Computed values

rhombohedral V3Mo3Sb2 (vanadium molybdenum antimonide) (space group R32) by DFT-LDA (remark: doubtful: it includes the strain energy of another functional's geometry) -> heat of formation -0.13 eV/atom
orthorhombic ordered Sc0.4In0.4Ga0.2N (space group Immm), (010) surface, film 4.6 angstroms in thickness by HSE06 hybrid DFT -> conduction band minimum below the vacuum level 2.84 eV
monoclinic ZrW2MoSe7S (space group Pm) by DFT-LDA (remark: doubtful: it includes the strain energy of another functional's geometry) -> heat of formation -0.75 eV/atom
tetragonal Zr-In compound ZrIn2 (space group I41/amd), (001) surface, film 13.6 angstroms in thickness by GGA-PBEsol -> surface energy γ 1.21 J/m2
orthorhombic Sr-Pd-Ga compound Sr2Pd2Ga (space group Immm), (100) surface, film 8.6 angstroms in thickness by LDA+SOC -> near-Fermi-level density of states (DOS, window half-width ≈ 0.2 eV) 0.655 states/eV per atom
trigonal Li-Ac-Bi compound Li3AcBi2 (space group P-3m1) by GGA-PBEsol (remark: without LO-TO splitting) -> highest optical phonon frequency at Γ 342 1/cm
Pd-Au-Sn compound PdAu2Sn6, (100) film, about 10 Å thick, orientation given in the ordered crystal's axes, with germanium in place of the outermost tin by GGA-PBEsol -> workfunction 4.58 eV
monoclinic Co-Cu compound CoCu3 (space group C2/m) by HSE06 hybrid DFT (remark: doubtful: it includes the strain energy of another functional's geometry) -> heat of formation 0.05 eV/atom
TaW2MoP4 (space group P3m1), Bi substituting for W (site 1 of 2), 1 in 8 by BEEF-vdW -> near-Fermi-level density of states (DOS, window half-width ≈ 0.4 eV) 0.409 states/eV per atom
tetragonal ordered Ba2.5Sr0.5LaIn4 (space group I4/mmm) by GGA-PBEsol -> bulk elastic modulus 32 GPa
tetragonal NaMg2AlS4 (sodium magnesium aluminum sulfide) (space group I-42m) by HISS (remark: doubtful) -> hole effective mass (harmonic mean over directions) 1.793 m0
monoclinic Ti-Pd-Au compound TiPd2Au4 (space group C2/m), substitutional molybdenum on the titanium site (Mo_Ti), 1 of 4 replaced by r2SCAN meta-GGA -> unit-cell edge length a 9.168 Å, lattice parameter b 3.928 Å, unit-cell edge length c 6.406 Å, doped-site bond distance d_avg, averaged over the 12 nearest neighbours 2.819 Å, volumetric strain based on volume per atom -0.092 %
cubic Ca3PBr3 (space group Pm-3m) by mBEEF -> electron effective mass 0.48 m0
orthorhombic ordered Sn0.5Si1.5GeC (space group Fmm2), (110) surface, film 9.8 angstroms in thickness by GGA-PBEsol -> surface energy γ 0.93 J/m2
SrBeSbH (space group P3m1) by r2SCAN meta-GGA -> unit-cell edge length a 4.238 Å, unit-cell edge length c 4.930 Å
hexagonal La-Zn-Bi compound La6ZnBi2 (space group P-62m), (10-10) surface, film 7.5 angstroms in thickness by HISS -> near-Fermi-level density of states (DOS, window half-width ≈ 0.2 eV) 1.311 states/eV per atom
tetragonal Y-Pd-Cu-Ga compound Y2Pd4CuGa3 (space group P-4m2) by r2SCAN meta-GGA -> near-Fermi-level density of states (DOS, window half-width ≈ 0.4 eV) 0.508 states/eV per atom
trigonal Co2Si3 (cobalt silicide) (space group P-3m1), (0001) surface, film 9.3 angstroms in thickness by GGA-PBEsol (remark: doubtful: a missing or small moment may come from starting with too little spin, or none) -> workfunction 4.68 eV
monoclinic Hf4Ta4Ga3Si (hafnium tantalum gallium silicide) (space group P2) by GGA-PBEsol -> cell volume per atom 17.4 A^3/atom
Ag5Al (space group Cmmm), (010) surface, 18.1 Å film by r2SCAN meta-GGA (remark: doubtful) -> near-Fermi-level density of states (DOS, window half-width ≈ 0.2 eV) 0.309 states/eV per atom
rhombohedral InSb2Se (space group R3m) by HSE06+D3(BJ) -> calculated VBM–CBM gap 0.00 eV
La2Pt3PdSn2 (space group P3m1), (11-20) surface, 11.5 Å film by HSE06 hybrid DFT (remark: doubtful: it includes the strain energy of another functional's geometry) -> surface energy γ 1.14 J/m2
monoclinic Co-Ni-Cu compound CoNi3Cu3 (space group Cm) by r2SCAN meta-GGA -> net magnetization 0.55 μB per atom
orthorhombic ordered In0.8Ga0.2Te (space group Immm), (100) surface, film 8.6 angstroms in thickness by GGA-PBEsol (remark: doubtful: this method may have relaxed the cell to another structure than the given one) -> surface energy γ 0.38 J/m2
tetragonal W-Pd compound WPd4 (space group I4/m), (001) surface, film 3.8 angstroms in thickness by GGA-PBEsol -> workfunction 5.16 eV
tetragonal MgZn2SSe2 (space group I-4m2), (100) surface, film 9.9 angstroms in thickness by r2SCAN meta-GGA -> ionization potential (IP) 6.17 eV
tetragonal ordered Hf0.5Ti1.5CN (space group P4mm), (110) surface, film 6.5 angstroms in thickness by vdW-DF-C09 -> workfunction 3.31 eV
rhombohedral ordered In0.25Al0.75P0.75Sb0.25 (space group R3m), neutral aluminum vacancy defect (Vac_Al) (next to 1 P and 3 Sb), periodic cell with 32 atoms by r2SCAN meta-GGA -> largest atomic spin magnetic moment 0.369 μ_B
LaAu2ZnAl, (100) film, about 8 Å thick by HSE06 hybrid DFT -> calculated VBM–CBM gap 0.00 eV
monoclinic La6PAs5 (space group C2/m), (010) surface, film 12.9 angstroms in thickness by r2SCAN meta-GGA -> conduction band minimum below the vacuum level 3.38 eV
hexagonal V-Pd compound VPd3 (space group P63/mmc) by DFT-LDA (remark: doubtful: it includes the strain energy of another functional's geometry) -> heat of formation -0.25 eV/atom
tetragonal AuGaSe2 (gold gallium selenide) (space group P42/m), (101) surface, film 13.2 angstroms in thickness by r2SCAN meta-GGA -> surface energy γ 0.27 J/m2